| compound | space group | method | shear modulus [GPa] | Young's modulus [GPa] |
|---|---|---|---|---|
| CdNi₂Sr | Pmma | DFT (PBEsol) | 32 | 82 |
| Ru₃Sr₂O₈ | C2/m | DFT (r2SCAN) | 30 | 85 |
| AlCuPd₃ | Cmmm | DFT (r2SCAN) | 56 | 151 |
| RhY₂Ge | P2₁/m | DFT (r2SCAN) | 30 | 81 |
| MgSr₂H₆ | P-3m1 | DFT (r2SCAN) | 39 | 92 |
| AgGe₁₅Te₈Se₈ | P1 | DFT (r2SCAN) | 18 | 44 |
| Cu₅Ge₂ | Cmcm | DFT (r2SCAN) | 23 | 66 |
| Sc₅BS₄ | I4/m | DFT (r2SCAN) | 74 | 179 |
| La₃SbSe₂ | Immm | r2SCAN+rVV10 | 36 | 92 |
| Cu₂GeTe₂S | Cc | r2SCAN+rVV10 | 29 | 75 |
| ErPt2Cu | P4/mmm | DFT (r2SCAN) | 67 | 177 |
| CdCuLaAs₂ | P3m1 | r2SCAN+rVV10 | 20 | 54 |